Calculated properties

* orthorhombic calcium manganese aluminum oxide Ca$_{4}$Mn$_{2}$Al$_{2}$O$_{11}$ in Fmmm: r2SCAN+U effective hole mass parallel to b 0.97 m₀, hole mass along the a-axis 0.99 m₀
* Sc4RhCu2In in R-3m: DFT-r2SCAN (remark: metallic, and in good metals electrons carry most of the heat) B/G ratio 2.51, longitudinal wave speed c$_{L}$ 5.02 km s⁻¹, transverse wave speed c$_{T}$ 2.56 km s⁻¹, average sound velocity 2.87 km s⁻¹, Debye temperature θ$_{D}$ 325 K, κ$_{min}$ 0.81 W/m·K
* tetragonal yttrium cobalt silicide Y$_{5}$Co$_{2}$Si in I4/mcm: DFT-r2SCAN atomic volume 24 Å^3/atom
* monoclinic CuGa$_{2}$Te$_{3}$I in Cm: r2SCAN+rVV10 calculated VBM–CBM gap 0.7 eV
* triclinic lithium nickel manganese oxide Li$_{5}$Ni$_{3}$Mn$_{2}$O$_{10}$ in P$\bar{1}$: r2SCAN+U shifted to the HSE06 gap long-wavelength refractive index 2.67, high-frequency relative permittivity 7.13, Δn (long-wavelength limit) 0.975, optical birefringence at 589 nm 1.716, direct optical absorption onset E$_{onset}$ at 1 μm⁻¹ 1.67 eV, calculated excess of the optical onset over the energy gap 0.02 eV
* orthorhombic magnesium palladium oxide Mg$_{2}$PdO$_{4}$ in Cmmm: DFT-r2SCAN bulk modulus 123 GPa
* Sc4ZnSnN2 in P-6m2: DFT-r2SCAN atomic volume 16 Å^3/atom
* tetragonal intermetallic HfCuIn$_{2}$ in P4/mmm: DFT-r2SCAN average Bader charge of Hf 1.27 e, average Bader charge of Cu -0.50 e, average Bader charge of In -0.39 e